formula; space group; case; method; remark; result
aqueous cleavage of the Ge-Si bond of Ge(OH)2-Si on an edge of a ten-atom cage cut from silicon and capped with H, as on a (100) face, with Si elsewhere (a cluster model of SiGe) by OH⁻; -; 3 extra explicit H2O, [etchant] = 1 M, associative pathway; PBE0-D3(BJ)/SMD//B3LYP-D4; "this method missed its lab check; the change with temperature is unreliable; ωB97M-V's barriers for Ge and SiGe are far above those from measured etch rates"; log10 of the pseudo-first-order Eyring rate constant per bond in s⁻¹ at 80 °C and 1 mol/L etchant 1.3
a-InGaZnO4 terminated by OH at an areal density of 6.9 nm⁻²; -; band of the O-H stretch of OH bonded to two Zn (one mode per cell) at the reacting site after the step O-H* + O-AlMe2* → (O)2AlMe* + CH4 (earlier: AlMe3 monomer binds at O-H and loses Me as CH4), 1.2 nm² supercell; rev-vdW-DF2; "one small patch, and a learned potential made the glass; the product may have lower forms"; bond length averaged over the stretching bonds 0.986 Å
amorphous indium gallium zinc oxide with an atomic ratio of In:Ga:Zn = 3:1:2; -; O atom (neighbours In at 2.11 Å (which has 6 O), In at 2.14 Å (6 O), In at 2.18 Å (6 O), In at 2.43 Å (7 O), Zn at 2.49 Å (5 O)), pristine, quenched model 6, 1 eV broadening, energies calibrated against the measured ZnO peak; r2SCAN with a full core hole; "such values missed their lab check; a learned potential made the glass"; "photon energy at which the O K-edge absorption cross section first reaches 0.25 Mb 531.78 eV; O K-edge absorption centroid position in the 528–548 eV window 538.43 eV; O K-edge NEXAFS peak position (1st of 3) 533.2 eV; position of the 2nd of 3 oxygen K-edge absorption peaks 538.8 eV; O K-edge XANES peak position (peak 3 of 3) 543.5 eV"
adsorbate-free θ-phase TaN(0001) with Ta as the top layer; -; ordered monolayer of the phosphonic acid C8H19O3P (R-PO(OH)2 → RPO3H* + ½ H2, R = octyl), 4.48 molecules/nm², 1 per cell; optB88-vdW on rev-vdW-DF2 geometries; "not checked against measurements; the uncoated surface has a lower, rebuilt form"; grafting energy per molecule from the vapour onto the ungrafted surface (favourable when negative) -4.07 eV
reactant complex of the gas-phase abstraction Ru(CH2CHCHCH2)(PhEt) + NH2 → Ru(cyclo[C(CH2CH2)CHCHCHCHCH])(CH2CHCHCH2) + NH3; -; "doublet; PhEt: ethylbenzene"; r2SCAN-D4//ωB97X-D3(BJ); not checked against measurements; ΔH(298 K) relative to separated reactants -15.2 kJ mol⁻¹
ligand-exchange pathway from MoO2Br2 + In(CH3)3 to MoO2(CH3)Br + In(CH3)2Br in the gas phase; -; -; PBE0-D3(BJ)//ωB97X-D3(BJ); "not checked against measurements; DFT didn't confirm the whole path; part of the path wasn't followed, so the barrier may be higher"; enthalpy of the singlet transition state relative to the separated reactants at 298 K -10.9 kJ mol⁻¹
polar orthorhombic (Pca21) HfO2 with Ba on 3.12% of the cation sites and Ta on 6.25% of the cation sites; -; zero stress, single Hf29Ta2BaO64 SQS, single domain, axis 1 ∥ long axis, axis 3 ∥ P (fluorite reference); r2SCAN+rVV10; not checked against measurements; "piezoelectric coefficient e33 -1.49 C/m²; piezoelectric coefficient e31 -1.84 C/m²; piezoelectric coefficient e32 -1.51 C/m²; piezoelectric coefficient e15 -0.22 C/m²; piezoelectric coefficient e24 0.72 C/m²"
beta-Ga2O3; C2/m; S on O's site, on the O site with 3 Ga neighbours at a mean 1.91 Å, net spin 1 μB at charge +3 and 0 μB at charge +2; HISS; one charge is never the lowest (negative U); "ΔQ in the one-dimensional configuration coordinate diagram (+3/+2) 3.07 amu^½ Å; max. atomic displacement, +3/+2 0.18 Å"
bare W(110); -; ordered monolayer of the thiol C11H25NS (R-SH → RS* + ½ H2, R = 11-aminoundecyl), 3.54 molecules per nm², 1 per cell; r2SCAN+rVV10 on rev-vdW-DF2 geometries; "this kind of calculation missed its lab check; such changes were mostly too negative"; ΔΦ -2.66 eV
V_O–S complex near the a-SiO2/a-InGaZnO4 interface; -; 1.6 Å into the a-SiO2 from interface 1; HSE06; "one site in one model; a nearby site is lower; a lower state of another sort isn't counted; not checked against measurements"; binding energy Eb referenced to an isolated S atom, positive for a bound state, with the defect charge unchanged at +1 4.24 eV
cubic Y2O3; -; Ge_Y–H_i pair, charge 0, C1 symmetry, local vibrational mode: the highest of 3, mainly a stretch of O-H; PBEsol at r2SCAN's lattice; rough, as the stretch pulls hard on its neighbours; harmonic frequency ω 2911 cm-1
ordered Hf0.5Zr0.5O2; Pc; N_O–Y_Zr pair, alloy with ordered site occupancies, energetically preferred defect structure taken separately for each charge; HSE06; not checked against measurements; "relaxation volume (charge state +2, electron reservoir at the VBM) 11.9 Å^3; relaxation volume in charge state +2 with the Fermi level at the conduction band minimum 15.4 Å^3; strain derivative of the defect formation energy, dE_f/dε, for biaxial tension in the (001) plane, q = +2, EF at the VBM -247 meV/%; rate of change of formation energy with axial tensile strain, stress applied along [100] only, charge +2, electron chemical potential at the valence band maximum -51 meV/%"
fluorinated wurtzite ZnO(10-10) slab, 11.9 F per nm²; -; "O atom (bonded to H and C; donating an H bond to O) of intact adsorbed acetylacetone (enol), surface coverage 0.75 nm⁻²"; PBEsol ΔSCF on r2SCAN+rVV10 geometries; "its lab check passed, but had no case like this; the surface is metastable, as it has a lower form; at best metastable, as a reacted form is lower; a bond of the surface opens"; "O 1s core-level binding energy (CLBE, from the surface's pre-adsorption vacuum level, aligned to one measured peak) 539.92 eV; O 1s relative binding energy (substrate line set to zero) 2.73 eV"
ZrSiO4; I41/amd; Y on Zr's site, charge 0, spin 1/2, about C1 symmetry, nucleus: Si with 4 O at 1.61 to 1.66 Å, 2.93 Å from the atom with the most spin; r2SCAN on HSE06 geometries; the defect's images may have set the spin's place; local spin population from Voronoi analysis -0.004 electrons
CH3CHCH2 adsorbed on Sc/Si-terminated ScSi(010) (axes c < a < b); -; -; rev-vdW-DF2; -; "shortest C-Sc distance (adsorbate C, surface Sc) 2.25 Å; shortest H-Sc distance (adsorbate H, surface Sc) 2.26 Å; r_max(C–H), adsorbate-internal bonds 1.13 Å; length of the longest C-C bond within the adsorbed species 1.52 Å"
amorphous Hf2Si2O5N2; -; reaction Si-N + H2 → Si-H + H-N of one molecule with one Si-N bond, at one 1.74 Å bond picked as typical, with the attacked Si bonded to 1 O and 3 N, and the leaving N to 2 Si and 1 Hf at angles of 91° and 138° to the bond, before the molecule comes; r2SCAN+rVV10; a learned potential made the glass; "Bader charge on the attacked Si atom 3.12 e; Bader charge of the leaving nitrogen -2.10 e"
amorphous phase of GeSe2; -; reaction Ge-Se + HBr → Ge-Br + H-Se of one molecule with one Ge-Se bond, one representative bond, d(Ge–Se) = 2.65 Å, forming ∠Ge–Se–Ge = 97° and 105°, attacked Ge bound to 3 Se, leaving Se to 3 Ge; r2SCAN+rVV10; "a learned potential made the glass; the attacked bond doesn't fully break"; "ZPE of the transition state minus that of the free gas and the empty glass 0.02 eV; ZPE(products) − ZPE(free reactant molecule) − ZPE(empty glass) 0.05 eV"
gas-phase dissociative electron attachment e⁻ + Pt(CO)3(CNMe) → Pt(CO)3 + CNMe⁻ (as loosely held pieces); -; CNMe: methyl isocyanide; PBE0-D3(BJ)//ωB97X-D3(BJ); not checked against measurements; thermochemical threshold at 0 K 1.26 eV
H2 dissociation (H2* → 2 H*) on Ir(111) with 1.2 preadsorbed Cp ligands per nm²; -; 1.61 nm² surface supercell; optB88-vdW//rev-vdW-DF2; "the same calculation in rev-vdW-DF2 missed its lab check on clean surfaces' barriers; the saddle is mainly another motion than the bond's breaking; the clean surface's cell may differ in width; the clean surface's value is doubtful"; change in apparent activation energy relative to the clean surface, both measured from the gas phase 0.07 eV
a-InGaO (In:Ga = 3:1); -; "O atom (bonded to 1 In and 2 Ga; 2.91 Å from the defect) at an O vacancy with one H 2.3 Å away (charge -1; as H on metal; the missing O was bonded to 4 In; the metals nearest to the vacant site are Ga at 1.6 Å, In at 2.2 Å, In at 2.3 Å, In at 2.6 Å and In at 3.7 Å)"; r²SCAN; "such values missed their lab check; a learned potential made the glass; it may ionize in a larger cell; metals trap two of the electrons, and in HSE06 such forms are almost never as stable as charge +1"; "C_Q (e²qQ/h) of ¹⁷O 4.63 MHz; electric field gradient asymmetry parameter 0.15"
polar orthorhombic Hf0.5Zr0.5O2 (Pca2₁) with N on 3.12% of anion sites, charge-compensated by vacancies on 1.56% of O sites; -; uniform switching through the tetragonal structure, (111) film, ε_biax = 0%, one quasirandom Hf16Zr16O61N2 cell; LDA; "the same calculation in r2SCAN+rVV10 missed its lab check; real films switch at far lower fields"; "intrinsic Ec from the steepest slope of the path (forward) 11.8 MV/cm; intrinsic coercive field for backward switching, from the steepest slope of the energy path 8.6 MV/cm"
clean Ru(0001) surface; -; gain peak (mostly the C-C stretch of CH3 bonded to C) in the infrared difference spectrum (after less before, reacting groups only, field normal to the surface, 20 cm-1 line width) of the step Cu(acac)2 → Cu(acac)* + acac*, 1.0 nm² supercell; r2SCAN+rVV10; "such values missed their lab check in r2SCAN+rVV10; the product may have lower forms"; harmonic frequency ω 1216 cm-1
gaseous TeO2F2; -; name: difluorodioxotellurium; binary-encounter-Bethe (BEB) theory on G0W0 levels//ωB97X-D3(BJ); not checked against measurements; "total electron-impact ionization cross section Q_ion(200 eV) 7.65 Å²; total electron-impact ionization cross section Q_ion(500 eV) 4.90 Å²; total electron-impact ionization cross section Q_ion(1000 eV) 3.07 Å²"
wurtzite GaN; P63mc; K on Ga's site, charge -1, spin 1/2, about Cs symmetry, nucleus: Ga with 4 N at 1.93 to 1.95 Å, 4.59 Å from the atom with the most spin, mean of 2 alike; PBEsol on HSE06 geometries; "rough, as it's sensitive to the k-mesh; the isotropic part lacks core polarization"; "isotropic hyperfine parameter a(⁶⁹Ga) 0.30 MHz; axial hyperfine coupling constant b of ⁶⁹Ga (with A∥ = a + 2b) 3.11 MHz"
(2×1) Si(100) with one hydrogen atom chemisorbed on each atom of the surface dimers; -; "etch step F2(g) → F (on a further Si and a further Si) + F (on the site's own Si), with the surface's Si-Si parted (the first reaction of F2 near the Si-Si dimer bond of (*Si)2(*SiH)SiH; biaxially strained by +2%), 1.23 nm² supercell"; r2SCAN+rVV10; -; change in surface-normal dipole per cell with products adsorbed vs. the pre-reaction surface (outward positive) -0.11 e Å
OH-covered monoclinic HfO2(-111) (2.3 terminal OH nm⁻², 2.3 bridging OH nm⁻²); -; band of the Hf-O stretch of OH bonded to Hf and Zn (one mode per cell) at the reacting site after the step O-H* + ZnEt2 → O-ZnEt* + C2H6, 1.3 nm² supercell; rev-vdW-DF2; the product may have lower forms; bond length averaged over the stretching bonds 2.097 Å
solid Dy(C9H19O4Si2)3(py) (C9H19O4Si2 has SMILES C[Si](C)(C)OC(=O)C=C([O-])O[Si](C)(C)C); -; C2/c molecular crystal with 4 formula units in the primitive unit cell; rev-vdW-DF2; "this method missed its lab check on differences between like compounds; the crystal wasn't fully relaxed; this functional's sublimation energies depend on the pseudopotentials"; "static energy of sublimation ΔE_sub, phonons and molecular vibrations excluded 210.4 kJ mol⁻¹; approximate solid-to-gas enthalpy change at 298 K (static energy change − 2RT) 205.4 kJ mol⁻¹; crystal dissociation energy into unrelaxed monomers 231.5 kJ mol⁻¹; conformational energy change from the in-crystal to the relaxed gas-phase geometry -21.1 kJ mol⁻¹"
an antiparallel bilayer of GaSe-type AlS in AbbA BaaB stacking; -; sites lettered from the bottom, anions in capitals; r2SCAN+rVV10; -; "interlayer distance between facing atomic planes 3.275 Å; interlayer shear frequency ωS in the rigid-layer model 19.3 cm-1; interlayer breathing mode frequency in the rigid-layer approximation 39.4 cm-1"
gas-phase reaction [Zr(SiH3)4]2 → 2 Zr(SiH3)4; -; -; a collision-limit estimate on ωB97M-V//PBE0-D3(BJ); "not checked against measurements; unsure, as CCSD(T) disagrees; a species has a lower, rearranged form"; "upper-bound log10 k(p→∞) at 200 °C, with k in s⁻¹ -21.2; upper-bound log10 k(p→∞) at 300 °C, with k in s⁻¹ -13.3; upper-bound log10 k(p→∞) at 400 °C, with k in s⁻¹ -7.8"
H-saturated diamond(111) with every topmost C atom capped by one H; -; etch step (*C)3CH + HF(g) → (*C)2CHF + *CH (HF breaking the C-C back bond), 0.88 nm² supercell; rev-vdW-DF2//r2SCAN+rVV10; not checked against measurements; "E_ads of the reactant (negative if bound) -0.10 eV; E(product) − E(separated reactants) 5.01 eV"
the gas-phase protolysis Pt(MeCp)(CH3)3 + CH3CH2OH → Pt(CH3CH2O)(MeCp)(CH3)2 + CH4; -; -; transition-state theory with Eckart tunneling on PW6B95-D3(BJ)//ωB97X-D3(BJ); the same calculation in ωB97M-V missed its lab check on rates; "log10 of the high-pressure-limit rate constant (cm³ molecule⁻¹ s⁻¹) at 100 °C -39.6; log10 of the high-pressure-limit rate constant (cm³ molecule⁻¹ s⁻¹) at 200 °C -34.6; log10 of the high-pressure-limit rate constant (cm³ molecule⁻¹ s⁻¹) at 300 °C -31.2; log10 of the high-pressure-limit rate constant (cm³ molecule⁻¹ s⁻¹) at 400 °C -28.7"
(010)-oriented monoclinic ZrO2 between two (001)-oriented TiN electrodes; -; "Ti atom (bonded to 5 N at 2.08 to 2.14 Å and 1 O at 2.09 Å; bonded to the added O; 2.1 Å into the electrode from the electrode's outer plane) at O on N's site (in the electrode's outer plane) in a stack"; r2SCAN ΔSCF; "atoms' shifts narrowly missed their lab check; one small model of the interface; the stack has a lower, rebuilt form; the stack's own moments are left out"; XPS binding-energy shift of Ti 2p from the same atom's defect-free value 0.12 eV